compound & symmetry & system & theory & indium-115 quadrupole coupling constant eQV_zz/h [MHz] & site spin magnetisation (Voronoi-cell integration) [electrons] \\
\hline
bixbyite In$_2$O$_3$ & Ia$\bar{3}$, cubic & vanadium-on-In substitution, charge +1, spin 1/2, on the In site with 6 O at a mean 2.19 Å, about C2 symmetry, nucleus: In with 6 O at 2.11 to 2.38 Å, 3.39 Å from the atom with the most spin, mean of 2 alike & PBEsol on HSE06 geometries & -105 & 0.002 \\